the protolytic elimination of CH4 from Sn(CH3)2Cl2 + HCl to form Sn(CH3)Cl3 in the gas phase was studied in ωB97X-D3(BJ), where its reacting Sn-C bond length in reactant 1 equals 2.11 Å, its MBO of the reacting Sn–C bond in reactant 1 equals 1.07, its Hirshfeld atomic charge on tin in reactant 1 equals 0.55 e, its length of the reacting H–Cl bond in the second reactant equals 1.28 Å and its MBO of the reacting H–Cl bond in reactant 2 equals 0.99.